| Compound | System | Theory | Remark | Transition level above valence band of 4H-SiC (+2/+1) [eV] | Transition level above valence band of 4H-SiC (+1/0) [eV] | Transition level above valence band of 4H-SiC (0/-1) [eV] |
|---|---|---|---|---|---|---|
| interstitial carbon near the interfaces of SiO2 with the two polar faces of 4H-SiC (model 3) | SiO2/4H-SiC interface 2 (C face, (000-1)), 5.4 Å into the 4H-SiC, bonded to 1 C and 2 Si for q = +2, to 4 Si for q = -2 | TASK | one site in one model; the same calculation in HSE06 missed its lab check | 0.67 | 1.33 | 2.47 |